{"compound": "zinc-blende gallium arsenide", "space_group": "F-43m", "system": "W(Ga) center, charge -1, atom: Ga with 4 As at 2.45 to 2.46 Å, 4.0 Å from the defect", "method": "r2SCAN", "net Bader charge on Ga in the ground state [e]": 0.64, "shift in the QTAIM atomic charge of Ga from its value in the defect-free crystal [e]": -0.03}
{"compound": "β-gallium oxide", "space_group": "C2/m", "system": "(Li(i)–C(O)) defect complex, charge +1, on the O site with 3 Ga at 1.84 to 1.94 Å, atom: Ga with 3 O at 1.82 to 1.93 Å, 1 C at 1.93 Å and 1 Li at 2.47 Å, 1.9 Å from the defect", "method": "r2SCAN", "net Bader charge on Ga in the ground state [e]": 1.66, "shift in the QTAIM atomic charge of Ga from its value in the defect-free crystal [e]": -0.25}
{"compound": "clean (10-10) surface of GaN", "system": "surface Ga atom (bonded to 3 N, and to Cl of the adsorbate; 0.1 Å below the adsorbate-free surface's top heavy atom; one of 2 alike) beside intact adsorbed ZrCl4, coverage 1.01 per nm²", "method": "r2SCAN on r2SCAN+rVV10 geometries", "Ga Bader charge (ground state) [e]": 1.60, "Ga Bader charge (core-hole state, incl. hole charge) [e]": 1.88}